Task: estimate the r2SCAN+rVV10 result for SiHCl3/hydroxylated m-ZrO2(-111), bridging OH density 4.5 nm⁻² (molecular adsorption, coverage 0.75 nm⁻²) (remark: at best metastable, as a reacted form is lower in r2SCAN+rVV10; a bond of the surface opens).
Answer: shortest Cl_ads–Zr_surf bond distance 2.65 Å, shortest Si_ads–O_surf bond distance 1.77 Å, largest change in d(Si–Cl) from the free to the adsorbed molecule 0.344 Å and largest change in d(Si–H) from the free to the adsorbed molecule 0.042 Å